Computed values

Within HSE06, a (112̄0)-oriented surface of Sr₂PdAl in R3m, rhombohedral (13.1 Å film) is found to have a density of states within about 0.2 eV of the Fermi energy of 0.676 states/eV per atom.
A (100)-oriented surface of Be₂Y₂SiO₇ in P4̄2₁m, tetragonal (10.9 Å film) was studied in HSE06, where its calculated Eg (direct) equals 5.560 eV.
Ba₂Sr₃SnS₆ in C2, monoclinic was studied in HSE06, where its ΔHf equals -2.0 eV per atom.
Within HSE06, a (110)-oriented surface of MnNi₂Ga₃ in P4/mmm, tetragonal (7.7 Å film) (remark: doubtful: it includes the strain energy of another functional's geometry) is found to have a surface energy of 1.1 J/m^2.
Within HSE06, Cs₂PtF₄Br₂ in I4/mmm, tetragonal is found to have a volume per atom of 26 A^3/atom.
A neutral Sc vacancy (14-fold site) in Sc4Zn3Al in R-3m (32-atom cell, from the pure elements) was studied in vdW-DF3-opt1 (remark: doubtful: it includes the strain energy of another functional's geometry), where its ΔEf equals 2.3 eV.
Within r²SCAN, a neutral Ba vacancy (10-fold site) in Ba3InS4Cl in I4/mcm (36-atom cell) is found to have a total spin magnetic moment of the cell of 2 μB and a highest spin moment of any atom of 0.125 μB.
Substitutional S on the O site (S_O) (next to 1 Ge, 1 Hf and 1 Si) in HfGeSi₂O₈ in Cmm2, orthorhombic (1 in 16) was studied in DD-r2SCANH, where its calculated largest spacing between adjacent energy levels near the Fermi level equals 5.532 eV and its calculated electronic gap between occupied and empty levels equals 5.532 eV.
Substitutional Au on the Cu site (Au_Cu) (site 2 of 3) in Ca₂MgCu₄Ga₃ in C222, orthorhombic (1 in 12) was studied in r2SCAN+SOC, where its density of states within about 0.4 eV of the Fermi energy equals 0.441 states/eV per atom.
Within r2SCAN+rVV10, substitutional Fe on the Cu site (Fe_Cu) in BaNiCu₂ in R3̄m, rhombohedral (1 in 16) is found to have a density of states within about 0.4 eV of the Fermi energy of 0.585 states/eV per atom, an electron spin polarization in an energy window around EF of -3.23 %, a total spin magnetic moment of the cell of 3.431 μB and a highest spin moment of any atom of 2.967 μB.
Within MACE-MPA-0 (machine-learned potential), IrCo₃Si₂ in Pmc2₁, orthorhombic is found to have a Hill shear modulus of 74.01 GPa, a Hill-averaged Young's modulus of 201.1 GPa, a ν_VRH of 0.358, an isotropic aggregate VP of 5.758 km/s, a transverse sound velocity vt of the polycrystalline aggregate of 2.705 km/s and an elastic Debye temperature θD of 400.1 K.
Within r²SCAN, Si substituting for Al in Ga3AlPAs3 in Pmm2 (1 in 4) is found to have a calculated largest spacing between adjacent energy levels near the Fermi level of 1.434 eV and a calculated electronic gap between occupied and empty levels of 0.000 eV.
Within MACE-MPA-0 (machine-learned potential), CaH₂PbO₂Br₂ in Cm, monoclinic is found to have a compression modulus of 26 GPa.
Within LDA, a slab model of the (100) surface of Ba₂CdB₂O₆ (about 8 Å thick) is found to have an ionisation energy of 4.4 eV.
Within rVV10, an ultrathin sheet of PtTa₂Se₆ in C2/m, monoclinic (2 layers) (remark: doubtful) is found to have a work function Φ of 5.2 eV.
Within PET-MAD-S 1.6+D3(BJ) (machine-learned potential), TaIrZn2 in F-43m (remark: doubtful: the cell is unstable against strain in DFT) is found to have an elastic constant C11 of 187.9 GPa, an elastic constant C12 of 200.3 GPa and an elastic constant C44 of 61.58 GPa.
Within HSEsol, NbPtAg₄ in P2/m, monoclinic is found to have a density of states within about 0.4 eV of the Fermi energy of 0.491 states/eV per atom.
MgCo₂BiO₆ in R3, rhombohedral was studied in MS-PBEl, where its density of states within about 0.4 eV of the Fermi energy equals 0.245 states/eV per atom.
La2Ni3AlGe4 in C222 was studied in r²SCAN, where its density of states within about 0.4 eV of the Fermi energy equals 0.407 states/eV per atom.
Within PBEsol, substitutional Mg on the Ti site (Mg_Ti) in Ruddlesden–Popper Sr₃Ti₂O₇ in I4/mmm, tetragonal (1 in 8) is found to have a substitutional energy of 6.3 eV.
A (100)-oriented surface of trirutile-type Li₂GeF₆ (9.2 Å film) was studied in r2SCAN+rVV10, where its E_vac − E_CBM equals 4.3 eV.
The (110) surface of InSn2Se4 in I-42d (3.5 Å film) was studied in HSE06, where its calculated band gap equals 0.0 eV.
Within MACE-MPA-0 (machine-learned potential), ordered In₀.₈Ga₀.₂As₀.₆Sb₀.₄ in R3m, rhombohedral is found to have a compression modulus of 46 GPa.
Within vdW-DF-cx, neutral Pb on the Ti site (Pb_Ti) in BaPbTi₂O₆ in Amm2, orthorhombic (30-atom cell) is found to have a calculated largest spacing between adjacent energy levels near the Fermi level of 2.096 eV and a calculated electronic gap between occupied and empty levels of 2.096 eV.